Compound & Symmetry & Case & Theory & Remark & Result \\
\hline
NbSi₂ & P6₂22, No. 180 & site-exchange disorder, long-range atomic order 0.76, ordered limit 1, random limit 0 & DFT (PBEsol) & - & N(E_F) 0.38 states/(eV atom); energy per atom relative to the perfect crystal 0.243 eV/atom \\
WSi₂ & I4/mmm, No. 139 & unsupported Ø 0.58 nm nanowire with [110] axial orientation, made, modeled as a periodic W₃Si₆ cell of 9 atoms & r2SCAN meta-GGA & partly reconstructed from the ideal cut; magnetic here, unlike the bulk, perhaps spuriously & N(E_F) 0.411 states/(eV atom) \\
NiAl & Pm3̄m, No. 221 & randomly distributed H interstitials, defect-to-lattice-site ratio 2.8:100 & DFT (PBEsol) & - & N(E_F) 0.36 states/(eV atom) \\
amorphous Al2Y & - & melt-quenched & LDA on PBEsol geometries & a learned potential made the glass & DOS at the Fermi level 0.59 states/(eV atom); energy above the Fd-3m crystal 0.242 eV/atom \\